formula	symmetry	method	heat of formation [eV/atom]
RhMn$_5$	Cmmm	DFT-r2SCAN	-0.22
TlKCl$_2$	R$\bar{3}$m	MS2	-1.51